Simulation summary

DFT-PBE run on SiS2, film, in (110) orientation,, ca. 14 Å thick finished: ionization energy = 6.77 eV
DFT-PBEsol run on spinel CdIn2O4 in Fd-3m, neutral Cd vacancy, 28-atom cell finished: total spin magnetic moment of the cell = 2 μB, largest atomic spin magnetic moment = 0.415 μB